## magnesium cadmium oxide (Mg3CdO4) in P4/mmm, #123, at the lattice parameters of Mg3ZnO4
r2SCAN results
calculated direct gap E_g,dir: 4.352 eV

## Cs2SI3ClBr2 in Fmm2
LDA results
remark: doubtful: it includes the strain energy of another functional's geometry
excess enthalpy over a mechanical mixture of I4/mmm Cs2SCl4Br2 and I4/mmm Cs2SI4Br2: 13.79 meV atom⁻¹

## platinum bismuth sulfide (PtBiS) in P2_13, #198
r2SCAN results
crystallographic density D_x: 11.29 g/cm^3
⟨d_NN⟩: 2.591 angstrom
lattice parameter a: 6.355 angstrom
⟨d⟩ from the Pt site to its 6 NNs: 2.648 angstrom

## TiWSSe3 in P3m1, #156
rVV10 results
calculated band-gap energy: 0.00 eV

## VFeCoGa in F-43m, +1.6% biaxial strain in the (001) plane, other dimensions held
LDA results
net magnetic moment μ: 0.22 Bohr magnetons per atom

## yttrium aluminum indium bromide (Y2AlInBr8) in P-1, #2
evGW@r2SCAN results
calculated direct gap E_g,dir: 3.968 eV

## rubidium potassium sulfide (RbKS) in F-43m, #216
r2SCAN results
remark: doubtful
harmonic mean of the directional hole effective masses: 3.035 m_0

## hafnium oxide (HfO2) in Pca2_1, #29, +1% strain applied along the [100] axis
r2SCAN results
minimum optical phonon frequency ω_min at the Γ point (imaginary modes negative): 120.9 cm-1
κ_l,avg (300 K): 9.937 W m⁻¹ K⁻¹
average lattice thermal conductivity of the isotopically pure crystal at 300 K: 9.965 W m⁻¹ K⁻¹
observed: unstrained HfO2 (phase not stated): thermal conductivity = 1.73 W/(m K) (ceramic)

## Hf2Mn3Fe intermetallic in R-3m, #166
SevenNet-l3i5 (machine-learned potential) results
bulk modulus B: 154 GPa

## MoIr2Al intermetallic in P4/mmm, #123
PBEsol results
E_form: -0.62 eV atom⁻¹

## Sc4TiVNi6 intermetallic in C2/m, #12
r2SCAN results
shortest Ti–neighbor distance in the first coordination shell: 2.441 angstrom
longest Ti bond length in the first coordination shell: 2.602 angstrom

## Ga4Pb intermetallic in I4/m, #87, at the lattice parameters of Al4Pb
PBEsol+D3(BJ) results
average DOS within approximately ±0.2 eV of the Fermi level: 0.407 states/eV per atom

## CuF3 in R-3c, +2.4% biaxial strain in the (10-10) plane
r2SCAN results
remark: doubtful
shortest F–neighbor distance in the first coordination shell: 1.850 angstrom
longest F bond length in the first coordination shell: 1.911 angstrom

## rhodium zinc antimonide (Rh3Zn2Sb) in P-3m1, #164, +2% strain applied along the [11-20] axis
PBEsol results
average DOS within approximately ±0.2 eV of the Fermi level: 0.546 states/eV per atom
E_strain: 3.025 meV atom⁻¹
uniaxial stress (tension positive): 3.410 GPa

## zirconium tantalum aluminum carbide (ZrTaAlC) in P6_3mc, #186, at the lattice parameters of TiTaAlC
r2SCAN+SOC results
average DOS within approximately ±0.2 eV of the Fermi level: 0.285 states/eV per atom

## cadmium mercury telluride (Cd3Hg2Te5) in R3m, #160
Stillinger-Weber (force field) results
Hill-averaged shear modulus G_H: 17.61 GPa
Hill-averaged Young's modulus: 46.42 GPa
elastic modulus C11: 68.17 GPa
elastic modulus C12: 30.87 GPa
elastic modulus C13: 28.47 GPa
elastic modulus C33: 70.43 GPa